Crystal	Case	Functional	Remark	Result
In-Ga-Zn oxide (amorphous, 1:2:1 metal atomic ratio)	O atom (bonded to 4 In and 1 Ga at 2.10 to 2.61 Å), defect-free, quenched sample 7	r²SCAN with semicore states	such values missed their lab check; a learned potential made the glass	nuclear quadrupole coupling constant C_Q of ¹⁷O 1.92 MHz
amorphous Ga-Zn oxide (Ga:Zn = 1:5)	O atom (bonded to 1 Ga and 3 Zn at 1.86 to 2.20 Å), defect-free, quenched sample 5	LAK on r²SCAN geometries	such values missed their lab check; a learned potential made the glass	nuclear quadrupole coupling constant C_Q of ¹⁷O -2.45 MHz
amorphous Ga-Zn-O with Ga:Zn = 1:1	O atom (bonded to 2 Ga and 1 Zn; 3.81 Å from the defect) at interstitial H (charge -1; as a hydroxyl; nearest metals Ga at 2.5 Å, Zn at 2.6 Å, Zn at 2.7 Å, Ga at 2.7 Å and Ga at 3.6 Å)	LAK on r²SCAN geometries	such values missed their lab check; a learned potential made the glass; metals trap two of the electrons; includes a lasting rearrangement of the glass	nuclear quadrupole coupling constant C_Q of ¹⁷O -3.15 MHz
amorphous In-Ga-O with In:Ga = 1:5	O atom (bonded to 3 Ga; 3.05 Å from the defect) at an O vacancy holding one H (charge -1; as H on metal; the missing O was bonded to 1 In and 2 Ga; nearest metals Ga at 1.7 Å, In at 1.9 Å, Ga at 2.1 Å, Ga at 3.1 Å and Ga at 3.6 Å)	LAK on r²SCAN geometries	such values missed their lab check; a learned potential made the glass; metals trap two of the electrons, and in HSE06 such forms are almost never as stable as charge +1	nuclear quadrupole coupling constant C_Q of ¹⁷O 5.15 MHz
amorphous In-Ga-Zn oxide (In:Ga:Zn = 2:1:2)	O atom (bonded to 4 In; 3.98 Å from the defect) at interstitial H (charge -1; as a hydroxyl; nearest metals In at 2.6 Å, In at 2.7 Å, Ga at 2.7 Å, In at 2.8 Å and In at 3.0 Å)	LAK on r²SCAN geometries	such values missed their lab check; a learned potential made the glass; it may ionize in a larger cell; metals trap two of the electrons, and in HSE06 such forms are almost never as stable as charge +1; includes a lasting rearrangement of the glass	nuclear quadrupole coupling constant C_Q of ¹⁷O -2.26 MHz
amorphous In-Ga-O with In:Ga = 2:1	O atom (neighbours In at 2.09 Å (which has 6 O), In at 2.19 Å (6 O), In at 2.20 Å (6 O), In at 2.30 Å (5 O); 2.88 Å from the defect) at an O vacancy (charge +2; the missing O was bonded to 4 In; nearest metals In at 1.8 Å, In at 2.3 Å, In at 2.5 Å, In at 2.8 Å and Ga at 3.5 Å)	r2SCAN meta-GGA	such values missed their lab check; a learned potential made the glass; includes a lasting rearrangement of the glass	nuclear quadrupole coupling constant C_Q of ¹⁷O -2.39 MHz; quadrupole asymmetry parameter η 0.73
amorphous In-Ga-O with In:Ga = 1:1	O atom (bonded to 1 In and 2 Ga; 3.98 Å from the defect) at an O vacancy holding two H (charge +2; as one H on metal and a hydroxyl; the missing O was bonded to 3 In and 1 Ga; nearest metals In at 2.0 Å, In at 2.2 Å, Ga at 2.4 Å, In at 2.8 Å and In at 3.8 Å)	LAK on r²SCAN geometries	such values missed their lab check; a learned potential made the glass	nuclear quadrupole coupling constant C_Q of ¹⁷O 5.34 MHz
amorphous Ga2O3	O atom (bonded to 4 Ga at 1.84 to 2.22 Å), defect-free, quenched sample 8	LAK on r²SCAN geometries	such values missed their lab check; a learned potential made the glass	nuclear quadrupole coupling constant C_Q of ¹⁷O -3.18 MHz
amorphous Ga-Zn oxide (Ga:Zn = 2:1)	O atom (neighbours Ga at 1.83 Å (which has 4 O), Ga at 1.87 Å (4 O), Zn at 1.97 Å (4 O); 2.84 Å from the defect) at an O vacancy holding one H (charge +1; as H on metal; the missing O was bonded to 3 Ga; nearest metals Ga at 1.8 Å, Ga at 1.9 Å, Ga at 2.9 Å, Ga at 3.5 Å and Zn at 3.5 Å)	HSE06 on r²SCAN geometries	such values missed their lab check; a learned potential made the glass; the sign means little, as η is near 1	nuclear quadrupole coupling constant C_Q of ¹⁷O 5.84 MHz; quadrupole asymmetry parameter η 0.95
amorphous In-Ga-O with In:Ga = 3:1	O atom (bonded to 4 In; 3.56 Å from the defect) (the lower in coupling of 2 such) at an O vacancy (charge 0; the missing O was bonded to 2 In and 1 Ga; nearest metals In at 1.9 Å, In at 2.1 Å, Ga at 2.1 Å, In at 3.4 Å and In at 3.5 Å)	LAK on r²SCAN geometries	such values missed their lab check; a learned potential made the glass; it may ionize in a larger cell	nuclear quadrupole coupling constant C_Q of ¹⁷O -2.27 MHz
amorphous In-Zn-O with In:Zn = 2:1	O atom (bonded to 4 In; 2.74 Å from the defect) at an O vacancy (charge +2; the missing O was bonded to 3 In; nearest metals In at 2.0 Å, In at 2.5 Å, In at 3.4 Å, In at 3.5 Å and In at 3.7 Å)	LAK on r²SCAN geometries	such values missed their lab check; a learned potential made the glass	nuclear quadrupole coupling constant C_Q of ¹⁷O 1.61 MHz
amorphous In-Ga-Zn oxide (In:Ga:Zn = 1:4:1)	O atom (bonded to 3 Ga; 3.73 Å from the defect) at interstitial H (charge +1; as a hydroxyl; nearest metals Ga at 2.4 Å, Ga at 2.4 Å, Zn at 2.4 Å, Ga at 2.8 Å and Zn at 3.1 Å)	LAK on r²SCAN geometries	such values missed their lab check; a learned potential made the glass; the sign means little, as η is near 1	nuclear quadrupole coupling constant C_Q of ¹⁷O 3.09 MHz